rigid-ion Morse (force field) predicts that CaTiGe2O7 (C2, No. 5) (ε_biax = +1% in the (001) plane, all other strains zero) has an energy relative to the unstrained cell of 2.418 meV/atom and a mean in-plane stress, positive in tension of 3.009 GPa.
SevenNet-0 (machine-learned potential) gives ordered TiTa0.5Nb0.5Co6 (P4/mmm, No. 123) ([100] axis strained by +1.6%, remaining dimensions unchanged) an energy relative to the unstrained cell of 2.130 meV/atom and a uniaxial stress, positive in tension of 3.513 GPa.
PET-OMat-S (machine-learned potential) predicts that MgPd4O8 (R-3m, No. 166) (+1.2% shear deformation between [11-20] and [1-100]) has an energy relative to the unstrained cell of 9.053 meV/atom and a shear stress of -2.477 GPa.
HSE predicts that LuFeGe2 (Cmcm, No. 63) (ε_biax = -4.5% in the (001) plane, all other strains zero) has an energy relative to the unstrained cell of 55.87 meV/atom and a mean in-plane stress, positive in tension of -13.16 GPa.
GGA-PBEsol predicts that HfZrSi4C6 (Cm) (+2% biaxial strain in the (001) plane, other dimensions held) (remark: doubtful: two programs disagree under PBEsol) has an energy relative to the unstrained cell of 12.66 meV/atom.
PET-OMat-S (machine-learned potential) gives ordered W0.25Mo0.75 (P2/m, No. 10) (under uniaxial strain of -0.75% in the [001] direction) an energy relative to the unstrained cell of 0.885 meV/atom and a uniaxial stress, positive in tension of -2.415 GPa.
r²SCAN gives γ-Bi2Sn2O7 (+1% equibiaxial strain in (110)) an energy relative to the unstrained cell of 2.207 meV/atom and a mean in-plane stress, positive in tension of 2.887 GPa.
LDA gives TaFeGa5 (P4/mmm, No. 123) (-1.5% equibiaxial strain in (001)) an energy relative to the unstrained cell of 3.917 meV/atom and a mean in-plane stress, positive in tension of -3.153 GPa.
MACE-MPA-0 (machine-learned potential) predicts that ZnSe (P42/mnm, No. 136) (+1.5% equibiaxial strain in (100)) has an energy relative to the unstrained cell of 2.141 meV/atom and a mean in-plane stress, positive in tension of 1.042 GPa.
PET-OMAD-S (machine-learned potential) predicts that Ti3Pt4Bi4 (I-42m, No. 121) (-1% equibiaxial strain in (100)) has an energy relative to the unstrained cell of 1.771 meV/atom and a mean in-plane stress, positive in tension of -1.244 GPa.
PET-OMat-S (machine-learned potential) gives FeZnPb2O6 (R3) (+3% uniaxial strain along [0001]) an energy relative to the unstrained cell of 4.776 meV/atom and a uniaxial stress, positive in tension of 3.951 GPa.
GGA-PBEsol predicts that ordered In0.75Ga0.25As0.25Sb0.75 (R3m, No. 160) (-1.6% equibiaxial strain in (10-10)) has an energy relative to the unstrained cell of 4.508 meV/atom and a mean in-plane stress, positive in tension of -1.440 GPa.
SevenNet-0+D3(BJ) (machine-learned potential) predicts that Ba4Mg4AsP3O2 (Amm2, No. 38) (ε_biax = -4.5% in the (010) plane, all other strains zero) has an energy relative to the unstrained cell of 24.88 meV/atom and a mean in-plane stress, positive in tension of -4.698 GPa.
PET-OMAD-S (machine-learned potential) predicts that NbWC2 (Pmm2, No. 25) (under uniaxial strain of +3% in the [100] direction) has an energy relative to the unstrained cell of 17.33 meV/atom and a uniaxial stress, positive in tension of 17.04 GPa.
GGA-PBEsol gives CsSn2Br5 (I4/mcm, No. 140) (under uniaxial strain of +3% in the [110] direction) an energy relative to the unstrained cell of 2.702 meV/atom and a uniaxial stress, positive in tension of 0.873 GPa.
PET-OMat-S (machine-learned potential) predicts that 2H-InAs (+2.25% shear deformation between [0001] and [1-100]) has an energy relative to the unstrained cell of 0.949 meV/atom and a shear stress of 0.469 GPa.
SevenNet-0 (machine-learned potential) predicts that Pd2Si (P-62m) (+0.75% uniaxial strain along [11-20]) has an energy relative to the unstrained cell of 0.142 meV/atom and a uniaxial stress, positive in tension of 0.418 GPa.
BEEF-vdW gives ordered W0.25Mo0.75STe (P-6m2, No. 187) (+2.25% shear deformation between [11-20] and [1-100]) an energy relative to the unstrained cell of 1.163 meV/atom and a shear stress of 1.013 GPa.
PET-OMat-S (machine-learned potential) gives Zr2Pt2GaAl (P-6m2) (+2.25% shear strain between [1-100] and [0001]) an energy relative to the unstrained cell of 0.977 meV/atom and a shear stress of 0.826 GPa.
SG4 gives kesterite-type Cu2ZnSnS4 (under uniaxial strain of -2.4% in the [110] direction) an energy relative to the unstrained cell of 3.008 meV/atom and a uniaxial stress, positive in tension of -1.981 GPa.
PET-OMAD-S (machine-learned potential) predicts that Mg4Rh2PtAu (R-3m, No. 166) (ε_biax = +1% in the (0001) plane, all other strains zero) has an energy relative to the unstrained cell of 2.658 meV/atom and a mean in-plane stress, positive in tension of 2.735 GPa.
r²SCAN predicts that LiBa4Bi3O12 (Im-3m) (+2% uniaxial strain along [111], other dimensions held) has an energy relative to the unstrained cell of 2.868 meV/atom and a uniaxial stress, positive in tension of 3.363 GPa.
PET-OMAD-S (machine-learned potential) predicts that orthorhombic NiGe (Pnma) (-1% biaxial strain in the (001) plane) has an energy relative to the unstrained cell of 1.620 meV/atom and a mean in-plane stress, positive in tension of -2.006 GPa.
GGA-PBEsol predicts that Ag2HgSiSe2Te2 (Pm, No. 6) (under uniaxial strain of -1.2% in the [001] direction) has an energy relative to the unstrained cell of 0.492 meV/atom and a uniaxial stress, positive in tension of -0.454 GPa.
MACE-MPA-0 (machine-learned potential) gives In6WO12 (R-3, No. 148) (+0.8% equibiaxial strain in (10-10)) an energy relative to the unstrained cell of 1.150 meV/atom and a mean in-plane stress, positive in tension of 1.765 GPa.
Stillinger-Weber (force field) predicts that ordered Hg0.75Zn0.25S0.5Se0.5 (P3m1, No. 156) (under uniaxial strain of +0.5% in the [1-100] direction) has an energy relative to the unstrained cell of 0.131 meV/atom and a uniaxial stress, positive in tension of 0.318 GPa.
PET-MAD-S 1.6 (machine-learned potential) predicts that ScCuPb (P-62m) (-0.8% biaxial strain in the (10-10) plane) has an energy relative to the unstrained cell of 1.246 meV/atom and a mean in-plane stress, positive in tension of -1.199 GPa.
MACE-MPA-0 (machine-learned potential) predicts that Cd2CrAl3O8 (R-3m) (+1.12% shear strain between [11-20] and [0001]) has an energy relative to the unstrained cell of 0.257 meV/atom and a shear stress of 0.662 GPa.
PET-OMAD-S+D3(BJ) (machine-learned potential) gives C2HgN2 (I-42d) (+4.5% shear strain between [110] and [001]) (remark: doubtful: it relaxed to a cell whose proportions differ from the given one's by over 8%) an energy relative to the unstrained cell of 0.632 meV/atom and a shear stress of 0.190 GPa.
r²SCAN+D3(BJ) gives Zr2TiS4Se2 (P3m1) (+1% uniaxial strain along [11-20]) an energy relative to the unstrained cell of 0.800 meV/atom and a uniaxial stress, positive in tension of 1.238 GPa.
r²SCAN predicts that ordered PbSe0.5S0.5 (P4/mmm, No. 123) (ε_biax = +1.5% in the (001) plane, all other strains zero) has an energy relative to the unstrained cell of 5.377 meV/atom and a mean in-plane stress, positive in tension of 2.008 GPa.
rVV10 gives C6H8N2O2 (P21/c, No. 14) (-1% equibiaxial strain in (010)) an energy relative to the unstrained cell of 0.212 meV/atom and a mean in-plane stress, positive in tension of -0.402 GPa.